Computed values

According to ωB97X-D3(BJ), gaseous RhH2F(CO)3 has a μ of 4.42 D. According to ωB97M-V/C-PCM//B3LYP-D4, HF cleavage of the Si-O bond in Si(CH2CH2CF3)(OH)2-OSiH3, a cluster model of a low-k film or silane monolayer, in aqueous solution (associative alternative to the lowest reaction path identified, at 1 M etchant with 3 more explicit waters) (remark: this method missed its lab check) has a maximum Gibbs energy rise from the reactants or any minimum to a later transition state at 25 °C of 77.6 kJ mol⁻¹. At the rev-vdW-DF2 level, an ordered monolayer of the phosphonic acid C11H26NO3P (R-PO(OH)2 → RPO3H* + H*, R = 11-aminoundecyl, H* on a surface anion) on bare rutile TiO2(110) (2-molecule cell, 3.49 molecules/nm²) (remark: this kind of calculation missed its lab check; sensitive to the slab's thickness; such tilts were far too large; protons moved, so the layer isn't quite the equation's product) shows an average tail tilt angle from the surface normal of 51.5 degrees. At the HSE06 level, substitutional chlorine on the carbon site neighboring an interstitial fluorine atom in 4H-SiC (4H polytype, charge -1, spin 1/2, on the hexagonal site of C, about C1 symmetry, nucleus: C with 4 Si at 1.84 to 1.89 Å, 1.84 Å from the atom with the most spin) shows a smallest-magnitude principal value of the ¹³C hyperfine tensor of 20.0 MHz, an intermediate-magnitude principal value of the ¹³C hyperfine tensor of 20.2 MHz, a largest-magnitude principal component of the carbon-13 HFC tensor of 27.5 MHz and a part of the ¹³C hyperfine constant a_iso due to core-electron spin polarization of -0.82 MHz. At the harmonic transition-state theory on RPBE//rev-vdW-DF2 level, the elementary step CH3CH2OH* ⟶ CH3CH2O* + H* on a Rh(111) surface precovered with hexafluoroacetylacetonate at 1.3 nm⁻² (1.57 nm² cell, hfac: hexafluoroacetylacetonate) (remark: any barrier to entering the layer is left out) shows a base-10 logarithm of the reaction probability per incident gas molecule at 300 °C, if not blocked by the layer of -12.1. According to r²SCAN, monoclinic (P21/c) ZrO2 with Ho on 18.8% of the cation sites and compensating vacancies on 4.69% of the O sites (stress-free, one quasi-random Zr26Ho6O61 cell) (remark: not checked against measurements) has an ε_∞ (mean) of 4.61. According to r²SCAN, an O atom (bonded to 1 In, 1 Ga and 2 Zn; 3.11 Å from the defect) at an O vacancy holding one H (charge -1; as H on metal; the missing O was bonded to 2 In and 1 Zn; nearest metals In at 1.5 Å, In at 1.8 Å, Zn at 2.1 Å, Ga at 3.3 Å and Zn at 3.5 Å) in reduced-density amorphous InGaZnO4 (ρ = 5.24 g cm⁻³) (remark: not checked against measurements; a learned potential made the glass; it may ionize in a larger cell; metals trap two of the electrons, and in HSE06 such forms are almost never as stable as charge +1; without the cell's charged background, about 0.2 eV higher per unit of positive charge; with the core hole its sign may differ) has an O 1s binding energy shift in the initial-state approximation, relative to the O mean in the pristine film of -0.08 eV and a defect-induced initial-state shift in the O 1s binding energy of the same atom of 0.19 eV. According to HSE06 on r²SCAN geometries, a Zn atom (bonded to 4 O; 2.51 Å from the defect) at interstitial H (charge -1; as H on metal; nearest metals In at 1.8 Å, Ga at 1.9 Å, Zn at 2.5 Å, Zn at 3.2 Å and In at 3.3 Å) in In-Ga-Zn oxide (amorphous, 2:1:3 metal atomic ratio) (remark: such values missed their lab check; a learned potential made the glass; usually not the lowest form at this charge; includes a lasting rearrangement of the glass) has an electric quadrupole interaction constant C_Q(⁶⁷Zn) of 22.9 MHz. According to HSE06 on r²SCAN geometries, a Zn atom (bonded to 4 O; 2.90 Å from the defect) at interstitial H (charge -1; as a hydroxyl; nearest metals Zn at 2.3 Å, Zn at 2.4 Å, Zn at 2.5 Å, In at 2.5 Å and Zn at 2.8 Å) in In-Ga-Zn oxide (amorphous, 5:1:6 metal atomic ratio) (remark: such values missed their lab check; a learned potential made the glass; it may ionize in a larger cell; metals trap two of the electrons, and in HSE06 such forms are almost never as stable as charge +1) has an electric quadrupole interaction constant C_Q(⁶⁷Zn) of 28.6 MHz. At the RPBE//rev-vdW-DF2 level, the reaction Al(CH3)2(Cp)* → Al(CH3)(Cp)* + CH3* on Al-terminated NiAl(100) shows a transition-state level on the energy profile, with the gas-phase reactant as zero of -0.64 eV. At the r²SCAN level, an O atom (bonded to 1 Ga and 2 Zn; 2.74 Å from the defect) at an O vacancy holding one H (charge -1; as H on metal; the missing O was bonded to 4 Zn; nearest metals Zn at 1.6 Å, Zn at 1.8 Å, Zn at 2.1 Å, Zn at 2.3 Å and Zn at 3.1 Å) in amorphous Ga-Zn-O with Ga:Zn = 1:5 (remark: such values missed their lab check; a learned potential made the glass; it may ionize in a larger cell; metals trap two of the electrons, and in HSE06 such forms are almost never as stable as charge +1) shows a ¹⁷O quadrupole coupling constant (C_Q) of 4.88 MHz and a η (EFG) of 0.55. At the rev-vdW-DF2 level, SiH3* on Si-terminated C54-TiSi2(111) with 1.7 preadsorbed C6H6* per nm² (A = 1.82 nm²) shows a sum of net atomic Bader charges over the adsorbate of -0.19 e, an adsorbate-induced work function change of -0.02 eV and a top harmonic vibrational frequency of the adsorbed species of 2132 cm⁻¹. According to r²SCAN+rVV10, MoCl5/freestanding 1L-MoS2 with V_S in the top S plane at a concentration of 1 per 16 sites of that plane (0.72 intact molecules per nm²) (remark: the gap nearly closes, so it's sensitive to the cell and method; at best metastable, as a reacted form is lower in r2SCAN+rVV10) has an adsorbate charge state from Bader charge analysis (net charge, electron gain negative) of -0.07 e, an adsorption-induced change in vacuum level, ΔE_vac of 0.10 eV and an absolute Hirshfeld spin moment of the adsorbate of 1.01 Bohr magnetons. According to LAK on r²SCAN geometries, an O atom (bonded to 1 In and 2 Ga; 2.00 Å from the defect) at interstitial H (charge +1; as a hydroxyl; nearest metals Ga at 2.4 Å, Ga at 2.6 Å, Ga at 2.8 Å, In at 3.1 Å and Zn at 3.1 Å) in amorphous In-Ga-Zn oxide (In:Ga:Zn = 2:1:1) (remark: such values missed their lab check; a learned potential made the glass) has a ¹⁷O quadrupole coupling constant (C_Q) of -3.76 MHz. At the CCSD(T)//ωB97X-D3(BJ) level, the gas-phase dissociative electron attachment e⁻ + Nb(NtBu)F → Nb(NtBu) + F⁻ (remark: not checked against measurements; some of this molecule's thresholds have a large triples correction) shows a thermochemical onset at 0 K of 2.67 eV. According to r²SCAN, an O atom (bonded to 2 Ga and 1 Zn; 3.06 Å from the defect) at interstitial H (charge -1; as H on metal; nearest metals Ga at 1.6 Å, Zn at 2.3 Å, Zn at 2.4 Å, Ga at 2.7 Å and Zn at 3.1 Å) in In-Ga-Zn oxide (amorphous, 1:3:2 metal atomic ratio) (remark: such values missed their lab check; a learned potential made the glass; usually not the lowest form at this charge; the sign means little, as η is near 1) has a ¹⁷O quadrupole coupling constant (C_Q) of 4.43 MHz and a η (EFG) of 0.96.